{"compound": "fcc Cu(111) / ~15 Å melt-quenched TaN / fcc Cu(111) junction", "system": "mean of 3 small samples, listed from the bottom up, close-packed rows parallel, the two leads aligned", "method": "r²SCAN + Landauer transport", "remark": "this method missed its lab check on sharp joins of pure metals; a learned potential made the glass", "resistance-area product [fΩ m²]": 5.75}
{"compound": "AlN(0001) with its top Al layer fully capped by NH₂ and NH₃ in a 3:1 ratio", "system": "F atom (in C5HF6O2, which has no bond to the surface; bonded to C; one of 6 alike) of reacted hexafluoroacetylacetone (enol) (split into C5HF6O2 (with no bond to the surface) and H (on N)), adsorbed at a surface density of 1.00 × 10¹⁴ per cm²", "method": "HSE06 ΔSCF on r²SCAN+rVV10 geometries", "remark": "its lab check passed, but had no case like this; the slab has an unscreened polarization field; the slab's own field lowers the top's lines by roughly 0.55 eV against the substrate's; other products may be lower", "F 1s core-electron binding energy (CEBE) from the adsorbate-free substrate's vacuum level on a scale anchored to one measured line [eV]": 691.88}
{"compound": "one additional Ru atom in an amorphous SiOₓ network with x = 1.5", "system": "total charge +1, EF halfway between the band edges, sample mean over cells with the metal at each cell's lowest-energy site", "method": "r2SCAN", "remark": "not checked against measurements; the glass is a bond-switching model", "formation energy with μ_Ru = E(bulk Ru) [eV]": 2.50, "solution energy relative to a free ruthenium atom [eV]": -3.77}
{"compound": "La₃N₆V₂", "space_group": "I4/mmm", "system": "structure optimized with r2SCAN", "method": "PBEsol + Boltzmann transport with a constant relaxation time", "remark": "the same calculation in r2SCAN missed its lab check on Hall coefficients for a constant mean free path; so anisotropic that a polycrystal's value can lie far from the mean", "normal Hall coefficient at 295 K (low field along a, negative for n-type conduction) [×10⁻¹⁰ m³/C]": -6.06, "295 K low-field ordinary Hall coefficient (B along c, electrons negative, holes positive) [×10⁻¹⁰ m³/C]": -8.77, "orientation-averaged normal Hall coefficient at 295 K (low field, negative for n-type conduction) [×10⁻¹⁰ m³/C]": -6.96}
{"compound": "adsorbate-free Ti(0001)", "system": "etch step CH3F(g) → CH3 (on 3 Ti) + F (on 3 Ti) (CH3F breaking its C-F bond), simulation cell with a 1.19 nm² cross-section parallel to the surface", "method": "r²SCAN+rVV10", "remark": "not checked against measurements; r2SCAN+rVV10's magnetism here may be an artefact", "reactant adsorption energy before reaction (negative means binding) [eV]": -0.41, "energy of reaction, separated reactants to product [eV]": -4.46}
{"compound": "fcc Cu Σ11 (113)[11̄0] symmetric tilt grain boundary containing Si solute", "system": "1 solute atom per 0.85 nm²", "method": "PBEsol", "remark": "the same calculation in r2SCAN missed its lab check", "solute segregation energy to the lowest-energy site from a substitutional site in bulk Cu (negative if bound) [eV]": -0.09}
{"compound": "reduced-density amorphous InGaZnO₄ (ρ = 5.24 g cm⁻³)", "system": "O atom (bonded to 1 Ga and 2 Zn; 3.65 Å from the defect) at interstitial H (charge -1; as a hydroxyl; nearest metals Ga at 2.4 Å, Zn at 2.5 Å, Zn at 2.5 Å, In at 2.6 Å and In at 3.1 Å)", "method": "r2SCAN", "remark": "such values missed their lab check; a learned potential made the glass; metals trap two of the electrons, and in HSE06 such forms are almost never as stable as charge +1; includes a lasting rearrangement of the glass", "¹⁷O quadrupole coupling C_Q (eQV_zz/h) [MHz]": 5.13, "EFG asymmetry parameter η": 0.66}
{"compound": "vacancy-compensated Ti-doped Al₀.₆₇Sc₀.₃₃N in the layered hexagonal phase, kept flat, with 12.5% Ti and 4.17% vacancies per cation site", "system": "zero pressure, one Al₂₄Sc₁₆Ti₆N₄₈ SQS", "method": "r²SCAN+rVV10", "effective coordination number around Al": 4.5, "average bond length of Al [angstrom]": 1.975, "effective coordination number around Sc": 4.8, "average bond length of Sc [angstrom]": 2.112, "effective coordination number around Ti": 4.5, "average bond length of Ti [angstrom]": 1.981}
{"compound": "Ruddlesden-Popper-type Sr₃Ti₂O₇", "system": "(001) film at +2% biaxial strain, space group Cmc21, the ideal Ruddlesden-Popper cell's axes a ≤ b", "method": "PBEsol", "remark": "not checked against measurements; functionals give different space groups", "polar displacement parallel to a averaged over titanium sites [angstrom]": 0.085, "average polar displacement of Ti along b [angstrom]": 0.085, "mean polar off-centring of titanium along the c axis [angstrom]": 0.000}
{"compound": "amorphous In-Ga-Zn oxide (In:Ga:Zn = 4:1:1)", "system": "O atom (bonded to 3 In and 1 Zn at 2.00 to 2.22 Å), defect-free, quenched sample 3", "method": "r²SCAN with semicore states", "remark": "such values missed their lab check; a learned potential made the glass", "¹⁷O quadrupole coupling C_Q (eQV_zz/h) [MHz]": -1.67}
{"compound": "monoclinic O₂Zr", "system": "pair made of Al replacing Zr and the H interstitial (Al_{Zr}–Hᵢ), lowest-energy configuration for each charge state", "method": "HSE06", "remark": "it may have changed its form; not checked against measurements", "CTL (0/-2) referenced to the valence band edge, +2% in-plane biaxial strain on (001) [eV]": 4.308}
{"compound": "amorphous Si₃₆N₂₂C₂₈H₅₄ (SiCN:H, [H] = 39 at.%)", "system": "reaction Si-C + CH3OH → Si-OCH3 + H-C of one molecule with one Si-C bond, attack on Si bonded to 3 N and 1 C, cleaving one typical 1.89 Å bond to C that carries 2 H and 2 Si, at 107°, 110° and 115° to that bond", "method": "r²SCAN+rVV10", "remark": "barely checked against measurements; the glass is a bond-switching model; probably about 0.2 eV too low, to judge by coupled cluster on molecules", "transition-state energy relative to the gas-phase molecule and pristine glass [eV]": 2.55, "activation energy relative to the molecule's lowest-energy state next to the bond [eV]": 3.17}
{"compound": "gas-phase dissociation VO(OiPr)2 → VO(OiPr) + OiPr", "method": "PBE0-D3(BJ)//ωB97X-D3(BJ)", "remark": "not checked against measurements", "BDE at 0 K [eV]": 4.24}
{"compound": "HfO₂ on Si(001) with an interfacial SiO₂ layer", "system": "mean line of the regular O atoms inside the amorphous SiO2 on the channel's lower face in a stack", "method": "HSE06 ΔSCF", "remark": "one small model of the interface; includes this model's interface dipole", "O 1s CLS (ref. mean BE inside a-SiO₂ on the upper channel surface) [eV]": 0.06}
{"compound": "reaction TiCpNCl* → TiCpCl* + N* on N/Ti-terminated TiN(100)", "method": "r²SCAN+rVV10//rev-vdW-DF2", "remark": "this method puts whole depositions too far uphill", "reaction energy relative to isolated adsorbed species, without coadsorbate interactions [eV]": 2.51}
{"compound": "Ga-Zn-O in the amorphous phase (Ga:Zn at. ratio 5:1)", "system": "metal with a share of the trapped electrons at an O vacancy holding one H (charge -1; with two electrons trapped on metals)", "method": "HSE06 on r²SCAN geometries", "remark": "such values missed their lab check; a learned potential made the glass; most sites are probably less stable than at charge +1", "average absolute value of e²qQ/h (C_Q) for ⁷¹Ga at 12 such sites occupied by gallium [MHz]": 26.6, "min abs(C_Q) of ⁷¹Ga for 12 sites with Ga as that atom [MHz]": 13.3, "⁷¹Ga QCC magnitude (C_Q), max. of 12 sites where the metal is Ga [MHz]": 38.7, "1σ spread in the absolute ⁷¹Ga quadrupole coupling constant C_Q across 12 sites where the atom is Ga [MHz]": 7.2, "size of the quadrupole coupling C_Q of ⁷¹Ga (mean over the 6 sites where it's bonded to 3 O) [MHz]": 31.6, "size of the quadrupole coupling C_Q of ⁷¹Ga (mean over the 4 sites where it's bonded to 3 O and 1 H) [MHz]": 24.8}
{"compound": "Si(100)-(2×1) surface with every surface dimer terminated by one F per atom", "system": "etch step F2(g) → F (on a further Si and a further Si) + F (on its neighbour Si), with the surface's Si-Si parted (the first reaction of F2 near the Si-Si dimer bond of (*Si)2(*SiF)SiF), simulation cell with a 1.18 nm² cross-section parallel to the surface", "method": "r²SCAN+rVV10", "remark": "not checked against measurements", "reactant adsorption energy before reaction (negative means binding) [eV]": -0.19, "energy of reaction, separated reactants to product [eV]": -6.77}
{"compound": "WO₂(OH)₂⁻(g) → WO₂(OH)⁻(g) + OH(g)", "method": "ωB97M-V//ωB97X-D3(BJ)", "remark": "not checked against measurements", "dissociation energy (T = 0 K) [eV]": 3.99}
{"compound": "single Cu atom adsorbed on Hf(0001)", "method": "transition-state theory on RPBE with PBEsol's prefactor", "remark": "the same calculation in r2SCAN+rVV10 missed its lab check on barriers; the slab's magnetism may be an artefact", "rate constant k_hop(25 °C) per path, easiest direction [s⁻¹]": 1.8e+10, "rate constant k_hop(100 °C) per path, easiest direction [s⁻¹]": 4.6e+10}
{"compound": "GaN", "space_group": "F4̄3m", "system": "S_N at the (111) intrinsic stacking fault, defect charge of +1", "method": "PBEsol on r²SCAN geometries", "remark": "not checked against measurements", "dopant segregation energy at the site closest to the fault plane, taken from the side of the polar fault with the lower dopant energy, negative values meaning segregation is favored [eV]": 0.147, "minimum segregation energy over sites near the planar fault, for the side of the polar fault on which the defect has the lower energy, negative if bound to the fault [eV]": -0.020}
{"compound": "clean α-Al₂O₃(0001) surface", "system": "surface O atom (bonded to 3 Al, and to W of the adsorbate; 0.1 Å below the adsorbate-free surface's top heavy atom) beside intact adsorbed W(NtBu)2(NMe2)2, adsorbed at a surface density of 0.73 × 10¹⁴ per cm²", "method": "r²SCAN ΔSCF on r²SCAN+rVV10 geometries", "remark": "its lab check passed, but had no case like this", "O 1s core-electron binding energy (CEBE) from the adsorbate-free substrate's vacuum level on a scale anchored to one measured line [eV]": 535.27, "O 1s core-level shift with respect to the substrate line [eV]": -0.07, "O 1s core-level shift excluding final-state screening, relative to the same line of the substrate [eV]": -0.04, "O 1s core-level shift from the substrate line (final-state part only) [eV]": -0.03}
{"compound": "amorphous In-Ga-Zn-O (In:Ga:Zn = 5:1:6)", "system": "Ga atom (neighbours O at 1.84, 1.85 and 1.87 Å; H at 1.64 Å; nearest metal Zn at 3.01 Å; 1.64 Å from the defect) at an O vacancy holding two H (charge +2; as one H on metal and a hydroxyl; the missing O was bonded to 1 In, 1 Ga and 1 Zn; nearest metals Zn at 1.7 Å, Ga at 2.0 Å, In at 2.8 Å, Zn at 3.3 Å and Zn at 3.3 Å)", "method": "r2SCAN", "remark": "not checked against measurements; a learned potential made the glass; without the cell's charged background, about 0.2 eV higher per unit of positive charge; with the core hole its sign may differ", "initial-state gallium 1s core-electron binding energy minus its mean value in the film without defects [eV]": 0.43, "Ga 1s binding energy shift in the initial-state approximation, relative to the same atom without the defect [eV]": 0.55}
{"compound": "gaseous Ru(OH)2", "system": "name: dihydroxoruthenium", "method": "PBE0-D3(BJ)//ωB97X-D3(BJ)", "remark": "not checked against measurements; a ground state's spin is unsure", "adiabatic ionisation energy [eV]": 8.61}
{"compound": "amorphous organosilicate dielectric (SiCOH) with a CH₂ bridge fraction of 0.25 (model composition Si₃₂C₁₆O₄₈H₃₂)", "system": "one Xe atom, transition state, bottleneck of one cell, ring atoms: 8 Si, 2 C and 6 O, center to nearest atom of unperturbed glass: 1.61 Å, shortest contact: 2.93 Å for Xe–O", "method": "r²SCAN+rVV10", "remark": "the glass is a bond-switching model", "net Bader charge of the xenon atom [e]": 0.05, "maximum atomic displacement of the glass [angstrom]": 1.54, "strain energy of the glass network [eV]": 0.88}